Calculations on the complex formed by an Al vacancy and a Ge substitutional on Al in α-aluminum oxide (R-3c, no. 167) (ground-state configuration in each charge state) with DD-r²SCAN (remark: not checked against measurements) yield a lowest principal value of the elastic dipole (positive if it expands the crystal) (charge -2, Fermi level at the valence band top) of 1.5 eV, a middle principal value of the elastic dipole (positive if it expands the crystal) (charge -2, Fermi level at the valence band top) of 11.5 eV and a highest principal value of the elastic dipole (positive if it expands the crystal) (charge -2, Fermi level at the valence band top) of 11.5 eV.
Calculations on O on N's site next to S on N's site in wurtzite AlN (P63mc) (in its lowest form at each charge) with HSE06 (remark: the pair may not be bound; not checked against measurements) yield a lowest principal value of the elastic dipole (positive if it expands the crystal) (charge +2, Fermi level at the valence band top) of 9.9 eV, a middle principal value of the elastic dipole (positive if it expands the crystal) (charge +2, Fermi level at the valence band top) of 10.0 eV and a highest principal value of the elastic dipole (positive if it expands the crystal) (charge +2, Fermi level at the valence band top) of 24.1 eV.
With HSE06, we obtain for N at an interstitial site in wurtzite beryllia (P63mc, no. 186) (lowest-energy structure on the migration pathway) (remark: not checked against measurements) a lowest principal value of the elastic dipole (positive if it expands the crystal) (charge -3, Fermi level at the valence band top) of 24.8 eV, a middle principal value of the elastic dipole (positive if it expands the crystal) (charge -3, Fermi level at the valence band top) of 34.6 eV and a highest principal value of the elastic dipole (positive if it expands the crystal) (charge -3, Fermi level at the valence band top) of 42.9 eV.
Calculations on Pt at an interstitial site in A-type lanthana (lowest-energy structure on the migration pathway) with r2SCAN (remark: a rival form or path lies close; not checked against measurements) yield a lowest principal value of the elastic dipole (positive if it expands the crystal) (charge 0) of 12.3 eV, a middle principal value of the elastic dipole (positive if it expands the crystal) (charge 0) of 15.8 eV and a highest principal value of the elastic dipole (positive if it expands the crystal) (charge 0) of 29.2 eV.
Calculations on C on O's site next to La on Hf's site in HfZrO4 (Pc) (an ordered alloy, in its lowest form at each charge) with HSE06 (remark: not checked against measurements) yield a lowest principal value of the elastic dipole (positive if it expands the crystal) (charge +1, Fermi level at the valence band top) of 11.5 eV, a middle principal value of the elastic dipole (positive if it expands the crystal) (charge +1, Fermi level at the valence band top) of 19.3 eV and a highest principal value of the elastic dipole (positive if it expands the crystal) (charge +1, Fermi level at the valence band top) of 37.1 eV.
With HSE06, we obtain for the complex formed by an O substitutional on N and a C substitutional on B in boron nitride (BN) (F-43m, no. 216) (ground-state configuration in each charge state) (remark: not checked against measurements) a lowest principal value of the elastic dipole (positive if it expands the crystal) (charge -1, Fermi level at the valence band top) of -0.7 eV, a middle principal value of the elastic dipole (positive if it expands the crystal) (charge -1, Fermi level at the valence band top) of 10.8 eV and a highest principal value of the elastic dipole (positive if it expands the crystal) (charge -1, Fermi level at the valence band top) of 35.4 eV.
With r2SCAN, we obtain for Mo at an interstitial site in zinc-blende gallium(III) arsenide (ground-state configuration in each charge state) a lowest principal value of the elastic dipole (positive if it expands the crystal) (charge +2, Fermi level at the valence band top) of 5.4 eV, a middle principal value of the elastic dipole (positive if it expands the crystal) (charge +2, Fermi level at the valence band top) of 6.6 eV and a highest principal value of the elastic dipole (positive if it expands the crystal) (charge +2, Fermi level at the valence band top) of 6.6 eV.
With r2SCAN, we obtain for Sn on Hf's site next to interstitial Li in monoclinic HfO2 (P21/c) (in its lowest form at each charge) (remark: not checked against measurements) a lowest principal value of the elastic dipole (positive if it expands the crystal) (charge +1, Fermi level at the valence band top) of -2.0 eV, a middle principal value of the elastic dipole (positive if it expands the crystal) (charge +1, Fermi level at the valence band top) of 5.4 eV and a highest principal value of the elastic dipole (positive if it expands the crystal) (charge +1, Fermi level at the valence band top) of 8.0 eV.